Computed values

Q: What does DFT (PBEsol) give for AgScSe2 in P-3m1 (under 3 GPa)?
A: The min. optical phonon freq. at Γ (imag. as negative) is 74.55 cm^-1, the average lattice thermal conductivity at 300 K is 1.713 W m⁻¹ K⁻¹, the κL perpendicular to c at 300 K is 1.788 W m⁻¹ K⁻¹, the c-axis lattice thermal conductivity at 300 K is 1.562 W m⁻¹ K⁻¹ and the Tr(κL)/3 at 300 K with zero isotopic mass variance is 1.717 W m⁻¹ K⁻¹.

Task: estimate the DFT (r2SCAN) result for Al2Cu2Hf2IrPt in P-4m2.
Answer: calculated E_gap 0.00 eV

Task: estimate the AM05 result for Hf6In3MoNb2 in Cmmm (remark: doubtful: it includes the strain energy of another functional's geometry).
Answer: ΔHf -0.19 eV per atom

Task: estimate the DFT (r2SCAN) result for AlCr3 in Fm-3m (at the lattice parameters of Co3Al) (remark: doubtful; without LO-TO splitting).
Answer: highest phonon wavenumber at q = 0 (without LO–TO splitting) 449 cm^-1